DFT results

crystal & symmetry & system & method & remark & result \\
\hline
outward hopping of Cl atoms at the Ti5Si3(0001) surface with Si/Ti termination & - & from the preferred subsurface site in the top 2.15 Å to the preferred adsorption site, at 2.1 Cl atoms per nm² & RPBE + harmonic transition-state theory on rescaled rev-vdW-DF2 geometries and vibrations & not checked against measurements; run without spin, though it may be magnetic & rate constant at 200 °C expressed as log₁₀(k/s⁻¹) -3.1; rate constant at 300 °C expressed as log₁₀(k/s⁻¹) -0.3; rate constant at 400 °C expressed as log₁₀(k/s⁻¹) 1.6 \\
wurtzite-structure AlN containing 16.7 at.% zinc and 16.7 at.% hafnium relative to total cations & - & (0001) film, -2% biaxial strain, Al32Zn8Hf8N48 SQS cell, homogeneous polarization switching via the h-BN-like structure & GGA-PBEsol & not checked against measurements & energy barrier to polarisation reversal, ΔE_b 420.7 meV per formula unit; energy difference between the reversed and initial states at fixed dopant positions -7.8 meV per formula unit; ½ΔP on switching, c-axis component 131.3 μC cm⁻² \\
otherwise H-covered Ge(001)-2×1 & - & reaction CH3* + H* → CH4(g) (recombinative desorption) at facing atoms of two dimer rows (Ge-CH3 and Ge-H), 2.56 nm² cell & rev-vdW-DF2//r2SCAN+rVV10 & r2SCAN+rVV10 missed its lab check on barriers & activation energy barrier (E_a) 1.97 eV; ΔE‡_rev (adsorbed products) 0.94 eV \\
a-In–Ga–Zn–O with cation ratio In:Ga:Zn = 2:3:1 & - & O atom (bonded to 1 In and 2 Ga at 1.85 to 2.18 Å), quenched sample no. 5, free of defects & HSE06 on r2SCAN geometries & such values missed their lab check; a learned potential made the glass & ¹⁷O QCC (C_Q) 5.88 MHz \\
Mo(110)/w-Al0.67Sc0.33N(0001)/Mo(110) capacitor in short circuit & - & 8 cation planes thick, ordered alloy with zigzag chains of the rarer cation, bcc Mo strained to fit the film, abrupt single-domain model, with 1/3 N added for each outermost cation at its top interface & PBEsol on r2SCAN+rVV10 geometries & not checked against measurements; an electrode reconstructed; such voltages were far off in lab checks, mostly with the wrong sign & built-in potential at zero displacement field (top minus bottom electron barrier) 0.13 V \\
o-hafnium(IV) oxide & Pca21 & nearest-neighbor Al_Hf–F_O pair, charge -1, spin 1/2, on the O site with 3 Hf at a mean 2.10 Å, about C1 symmetry, nucleus: Al with 5 O at 1.89 to 2.00 Å and 1 F at 1.94 Å, part of the defect, 3.94 Å from the atom with the most spin & r2SCAN on HSE06 geometries & this charge is never the stable one; the electron may be partly the host's own; the isotropic part lacks core polarization & ²⁷Al isotropic hyperfine coupling constant -0.69 MHz; ²⁷Al dipolar hyperfine coupling b (A_∥ = a_iso + 2b) -0.33 MHz \\
a-In–Ga–Zn–O with cation ratio In:Ga:Zn = 3:1:1 & - & In atom (bonded to 5 O; 3.04 Å from the defect) at interstitial H (charge +1; as a hydroxyl; nearest metals In at 2.6 Å, Ga at 2.7 Å, In at 2.7 Å, In at 2.8 Å and In at 2.8 Å) & HSE06 on r2SCAN geometries & such values missed their lab check, which had only other elements; a learned potential made the glass & ¹¹⁵In quadrupolar coupling constant C_Q 180 MHz \\
one Cs atom on free-standing monolayer 1H-TaS2 with O in place of one S of the upper face & - & at the transition state for passing through & rev-vdW-DF2 & - & height relative to the layer mid-plane (negative below) -0.16 Å; QTAIM charge of Cs 0.68 e; Hirshfeld magnetic moment of Cs 0.00 μ_B; total spin moment M_tot 0.0 μ_B; r_min(Cs–O) 2.67 Å; r_min(Cs–S) 2.91 Å \\
amorphous ternary oxide containing gallium and zinc in a mole ratio of 5 to 1 & - & O atom (bonded to 3 Ga; 3.87 Å from the defect) at an O vacancy with one H 4.0 Å away (charge +1; as H on metal; the missing O was bonded to 3 Ga; the metals nearest to the vacant site are Ga at 1.7 Å, Ga at 2.1 Å, Ga at 2.4 Å, Ga at 3.0 Å and Ga at 3.4 Å) & r²SCAN & not checked against measurements; a learned potential made the glass; includes a lasting rearrangement of the glass; without the cell's charged background, about 0.2 eV higher per unit of positive charge; with the core hole its sign may differ & O 1s XPS binding energy shift (initial-state approximation) referenced to the mean of all O sites in the defect-free film 0.33 eV; O 1s binding energy shift in the initial-state approximation, relative to the same atom without the defect -0.03 eV \\
hydroxylated anatase TiO2 (001) facet with 4.7 singly coordinated OH groups per nm² & - & N atom (in C8H26N4Zr; bonded to 2 C and Zr; one of 2 alike) of reacted Zr(NMe2)4 (turned into C8H26N4Zr (with H2 from the slab, on O)), areal coverage of 0.78 per square nanometer & HSE06 ΔSCF on r2SCAN+rVV10 geometries & not checked against measurements; the real surface's full reconstruction is left out; other products may be lower & N 1s core-electron binding energy shift (ΔCEBE) from N attached to 2 C and one Zr in gaseous Zr(N(CH3)2)4 0.31 eV \\
initially bare cubic TaN(100), then modified (added O: 1.3 per nm²) & - & recoil ejection of O from the surface, PKA: outermost O with 1 O–Ta bond to the surface, direction: outward normal, cell: 0.77 nm², temperature: 0 K & RPBE on r2SCAN geometries & not checked against measurements & E_removal (neutral O to infinite separation, unrelaxed) 8.56 eV \\
a-In–Ga–Zn–O with cation ratio In:Ga:Zn = 1:4:1 & - & O atom (bonded to 3 Ga; to 4 Ga without the defect; 3.60 Å from the defect) at interstitial H (charge -1; as a hydroxyl; nearest metals Ga at 2.5 Å, Zn at 2.5 Å, Ga at 2.5 Å, Ga at 2.5 Å and Ga at 2.7 Å) & LAK on r2SCAN geometries & such values missed their lab check; a learned potential made the glass; metals trap two of the electrons, and in HSE06 such forms are almost never as stable as charge +1; includes a lasting rearrangement of the glass; the sign means little, as η is near 1 & ¹⁷O QCC (C_Q) -4.21 MHz \\
Si dangling bond with one back bond each to Ge, O and Si near the SiO2/Si0.5Ge0.5(001) interface (Si0.5Ge0.5 strained to Si) & - & 0.7 Å into the Si0.5Ge0.5 from interface 2, total charge 0, reaction: Si-H → H in one of that atom's back bonds & r2SCAN + harmonic transition-state theory & one path at one site in one model; only H's modes are counted, with one too many at the saddle; no tunnelling; the same calculation in HSE06 missed its lab check & ratio of forward rate constants for H and D, k_f(H)/k_f(D), at 125 °C 1.4; ratio of forward rate constants for H and D, k_f(H)/k_f(D), at 400 °C 1.2 \\
GaAs(110) + 4.4 Br/nm² (adsorbed on the bare surface) & - & reaction 1/2 Br2(g) → Br(surface), 1.35 nm² supercell & HSE06//r2SCAN+rVV10 & r2SCAN+rVV10 missed its lab check on metals; a rebuilt layer, which a real surface needn't reach & coverage-averaged reaction energy, 0 → this coverage -1.42 eV; mean energy change of the reaction on going from 3.0 nm⁻² to this coverage -1.28 eV \\
the reaction CH3C(O)2CHC(O)O* + O* → CH3C(O)2CC(O)O* + OH* on Rh(100) & - & - & rev-vdW-DF2 & - & length of the breaking C-H bond in the transition state 1.50 Å; hydrogen-oxygen distance in the activated complex (bond being formed) 1.16 Å; absolute value of the transition-state imaginary frequency, frozen slab 1203 1/cm; net Bader charge of the adsorbate at the transition state -2.12 e; zero-point energy contribution to the forward activation barrier -0.16 eV \\
wurtzite ZnO containing 4.17 at.% manganese relative to total cations & - & fully relaxed, single Zn46Mn2O48 SQS & r2SCAN+rVV10 & - & mass density 5.714 g/cc \\
monoclinic (P21/c) Hf0.5Zr0.5O2 with uncompensated vacancies on 1.56% of the O sites & - & clamped to the polar phase's (111) plane at +2% biaxial strain, in its own lowest orientation, one quasi-random Hf16Zr16O63 cell & HSE06 on r2SCAN+rVV10 geometries & not checked against measurements & highest occupied state relative to that of the polar Pca2_1 film (anion alignment) 0.00 eV; conduction-band offset relative to the polar Pca21 film (anion-aligned) 0.08 eV \\
MoO(OH)Cl3 + H2O → MoO(OH)2Cl2 + HCl protolysis transition state in the gas phase & - & on the singlet potential energy surface & ωB97X-D3(BJ) & - & imaginary-mode wavenumber (magnitude) 612 1/cm; Hirshfeld fragment charge (first reactant) 0.01 e \\
amorphous ternary oxide containing gallium and zinc in a mole ratio of 1 to 2 & - & O atom (bonded to 1 Ga and 3 Zn at 1.87 to 2.10 Å), quenched sample no. 7, free of defects & r²SCAN & such values missed their lab check; a learned potential made the glass & ¹⁷O QCC (C_Q) -2.65 MHz; asymmetry parameter of the nuclear quadrupole interaction 0.51 \\
a single Al adatom at a close-packed step of Ir(100) & - & - & transition-state theory on RPBE with r2SCAN+rVV10's prefactor & the same calculation in r2SCAN+rVV10 missed its lab check on barriers & edge-diffusion jump rate per path along the base of the step at 25 °C 3.7 s⁻¹; edge-diffusion jump rate per path along the base of the step at 100 °C 1100 s⁻¹; edge-diffusion jump rate per path along the base of the step at 250 °C 740000 s⁻¹; edge-diffusion jump rate per path along the base of the step at 400 °C 2.7e+07 s⁻¹ \\
hydroxylated (0001) surface of α-Al2O3 with a bridging OH coverage of 15.3 per nm² & - & ordered monolayer of the silanetriol C11H24O3Si (O-H* + R-Si(OH)3 → O-Si(OH)2R* + H2O, R = undec-10-enyl), 3.41 × 10¹⁴ molecules/cm², 2 per cell & optB88-vdW on rev-vdW-DF2 geometries & not checked against measurements; the silanes aren't cross-linked & average reaction energy per adsorbate (uncoated surface and gas as reference, negative = favourable) -1.58 eV \\
monoclinic ZrO2 & P21/c & Y on Zr's site next to interstitial H, in its lowest form at each charge & HSE & the pair may not be bound; not checked against measurements & relaxation volume (charge state -2, electron reservoir at the VBM) 11.3 Å3; charge-state -2 relaxation volume, Fermi level pinned to the conduction band edge 12.4 Å3; gradient of formation energy against tensile biaxial strain, (001) plane, charge -2, p-type limit (E_F at VBM) -207 meV/%; first derivative of the defect formation energy with respect to tensile strain, [100] uniaxial stress, q = -2, Fermi level pinned at the top of the valence band -152 meV/% \\
Sn(CH3)3F + HF → Sn(CH3)2F2 + CH4 (gas-phase protonolysis) & - & - & transition-state theory with Eckart tunneling on r2SCAN-D4//ωB97X-D3(BJ) & the same calculation in ωB97M-V missed its lab check on rates & log₁₀ of the rate coefficient in cm³ molecule⁻¹ s⁻¹ at 100 °C in the high-pressure limit -20.0; log₁₀ of the rate coefficient in cm³ molecule⁻¹ s⁻¹ at 200 °C in the high-pressure limit -18.6; log₁₀ of the rate coefficient in cm³ molecule⁻¹ s⁻¹ at 300 °C in the high-pressure limit -17.6; log₁₀ of the rate coefficient in cm³ molecule⁻¹ s⁻¹ at 400 °C in the high-pressure limit -16.9 \\
gas-phase ligand-exchange reaction HfH3F + AlH3 → HfH4 + AlH2F & - & - & collision-limit rate theory on PBE0-D3(BJ)//ωB97X-D3(BJ) & not checked against measurements; no saddle was found, and the real rate may be far lower; the pair may be trapped as a complex & base-10 logarithm of an upper limit to the limiting high-pressure rate constant k_∞ in cm³ molecule⁻¹ s⁻¹ at 100 °C -19.0; base-10 logarithm of an upper limit to the limiting high-pressure rate constant k_∞ in cm³ molecule⁻¹ s⁻¹ at 200 °C -16.9; base-10 logarithm of an upper limit to the limiting high-pressure rate constant k_∞ in cm³ molecule⁻¹ s⁻¹ at 300 °C -15.6; base-10 logarithm of an upper limit to the limiting high-pressure rate constant k_∞ in cm³ molecule⁻¹ s⁻¹ at 400 °C -14.6 \\